Computed values

When valence-band holes in sodalite-type Al6Ca4O13 is calculated with HSE06+SOC (remark: The holes are so heavy that they may hop rather than move in bands, which the calculation assumes), the Seebeck coefficient at 900 K and a carrier concentration of 1e+18 cm⁻³ is 1005 uV/K, the Seebeck coefficient at 900 K and a carrier concentration of 1e+19 cm⁻³ is 808 uV/K, the Seebeck coefficient at 900 K and a carrier concentration of 1e+20 cm⁻³ is 610 uV/K and the Seebeck coefficient at 900 K and a carrier concentration of 1e+21 cm⁻³ is 414 uV/K.
When valence-band holes in cubic Ba2GeO6Zr (No. 225) is calculated with HSE06+SOC, the Seebeck coefficient at 900 K and a carrier concentration of 1e+18 cm⁻³ is 847 uV/K, the Seebeck coefficient at 900 K and a carrier concentration of 1e+19 cm⁻³ is 649 uV/K, the Seebeck coefficient at 900 K and a carrier concentration of 1e+20 cm⁻³ is 451 uV/K and the Seebeck coefficient at 900 K and a carrier concentration of 1e+21 cm⁻³ is 253 uV/K.